According to PBEsol ΔSCF on r²SCAN+rVV10 geometries, a C atom (in C2F3O2; bonded to 3 F and C) of reacted CF3COOH (split into C2F3O2 (on Hf) and H (on O)) on amorphous HfO2 with 6.7 OH per nm² (coverage 0.84 per nm²) (remark: not checked against measurements; one small patch, and a learned potential made the glass; other products may be lower) has a core-level C 1s binding-energy shift (relative to C bonded to 3 F and C in gaseous CF3COOH) of -1.85 eV.